## Mg5Zn2O7 [C2/m, #12]
r2SCAN meta-GGA results
static k value: 12.7